## α-quartz SiO2 (P3221, trigonal), F interstitial neighboring a N-on-O substitution (F_i–N_O), charge 0, C1 symmetry, local vibrational mode: the only one, shared by the defect's N and F, in a phonon gap
DFT (r2SCAN) results
fraction of the mode's kinetic energy localized on the defect's N atom: 0.57
fraction of the mode's kinetic energy localized on the defect's F atom: 0.35
mode KE fraction on one Si (1.71 Å from defect N): 0.03
angle of the mode eigenvector to the crystallographic c axis at the defect's nitrogen atom: 63 deg

## gas-phase reaction SnMe3(NEt2) → SnMe3(NHEt) + C2H4
CCSD(T)//PBE0-D3(BJ) results
remark: not checked against measurements
ΔH‡_298K for a single step: 250.2 kJ/mol

## the aqueous cleavage of the Si-H bond of SiHF2-H by HF, 3 further explicit waters, etchant at 1 mol/L, associative path
PBE0-D3(BJ)/SMD//B3LYP-D4 results
remark: this method missed its lab check; the change with temperature is unreliable
log10 of the per-bond transition state theory rate in s⁻¹ at 80 °C in 1 M etchant: 4.2

## amorphous mixed oxide of indium, gallium and zinc in the atomic proportions 1:3:6, Ga atom (neighbours O at 1.78, 1.90, 1.93 and 1.97 Å; nearest metal Ga at 2.84 Å; 2.37 Å from the defect) at an O vacancy (charge +2; the missing O was bonded to 1 Ga and 2 Zn; nearest metals Zn at 1.9 Å, Ga at 2.4 Å, Zn at 2.5 Å, Ga at 2.8 Å and Zn at 3.6 Å)
HSE06 ΔSCF on r2SCAN geometries results
remark: not checked against measurements; a learned potential made the glass; without the cell's charged background, about 0.2 eV higher per unit of positive charge
Ga 2p chemical shift in binding energy, referenced to the average of all Ga sites in the defect-free film: 0.66 eV

## the aqueous cleavage of the Ge-H bond of GeH(GeH3)2-H (a cluster model of germanium) by HF2⁻, 1 further explicit water, etchant at 1 mol/L, direct path with no adduct
B3LYP-D4/C-PCM results
remark: this method missed its lab check; with so few waters the separated reactants lie too high, so the etchant seems too reactive; ωB97M-V's barriers for Ge and SiGe are far above those from measured etch rates
ΔG at 25 °C from the lower to the upper of the two points defining the ωB97M-V barrier: 139.2 kJ/mol

## the reaction CH3CH(CH3)NH* → CH3CH(CH3)N* + H* on Al-terminated θ-CuAl2(001)
optB88-vdW//rev-vdW-DF2 results
remark: not checked against measurements
energy change of the surface reaction, each species adsorbed on its own: -0.30 eV

## Al(Me-amd)(C2H5)2 adsorbed on Al-terminated RuAl(100), Me-amd: N,N'-dimethylacetamidinate
r2SCAN+rVV10//rev-vdW-DF2 results
remark: the same calculation in rev-vdW-DF2 missed its lab check
binding energy to the surface (negative if bound): -2.10 eV
E_f (vs. Al(s), CH4(g), NH3(g), H2(g)): 4.91 eV

## ferroelectric t-PbTiO3(001) (P4mm) between (001)-oriented rhodium plates with no voltage across them, 17 cation planes thick, ending in PbO, fcc Rh strained to fit the film, abrupt single-domain model
LDA on r2SCAN+rVV10 geometries results
remark: the same calculation in r2SCAN+rVV10 missed its lab check; includes any change in the interface's bonding
Φn(P away from electrode) − Φn(P toward electrode): 0.23 eV

## cleavage of the SBr–F bond in gas-phase SFBr
B2GP-PLYP-D3(BJ)//ωB97X-D3(BJ) results
remark: not checked against measurements
bond dissociation energy at 0 K: 3.33 eV

## a-InGaZnO4 obtained at a quenching rate of 3 K ps⁻¹, O atom (bonded to 2 In and 1 Zn; 3.03 Å from the defect) at an O vacancy holding one H (charge +1; as H on metal; the missing O was bonded to 2 In and 1 Ga; nearest metals Ga at 1.8 Å, In at 2.0 Å, In at 2.4 Å, Zn at 3.2 Å and Zn at 3.3 Å)
HSE06 on r2SCAN geometries results
remark: such values missed their lab check; a learned potential made the glass
¹⁷O quadrupolar coupling constant C_Q: 6.09 MHz

## β-Si3N4, H interstitial neighboring a C-on-Si substitution (H_i–C_Si), N↑ − N↓ equivalent to 0 μB at q = +1 and 1 μB at q = 0
hybrid DFT (HSE06) results
remark: one charge is never the lowest (negative U); one vibration describes it poorly; such values missed their lab check
dimensionless Huang–Rhys coupling constant S for the defect relaxing in charge state +1 from its charge 0 geometry: 9.5
effective vibrational quantum ħΩ at charge +1 along the generalized coordinate Q between charge states +1 and 0: 125 meV
dimensionless Huang–Rhys coupling constant S for the defect relaxing in charge state 0 from its charge +1 geometry: 7.7
effective vibrational quantum ħΩ at charge 0 along the generalized coordinate Q between charge states +1 and 0: 128 meV
spectral width of the emission at T = 0 K (e⁻ capture, initial q = +1): 0.49 eV
PL band width W(0 K) for hole capture by the 0 state: 0.59 eV

## the gas-phase dissociative ionization e⁻ + Ga(O)H → GaH + O⁺ + 2 e⁻
B2GP-PLYP-D3(BJ)//ωB97X-D3(BJ) results
remark: not checked against measurements
minimum energy thermochemically required for the reaction at 0 K: 18.10 eV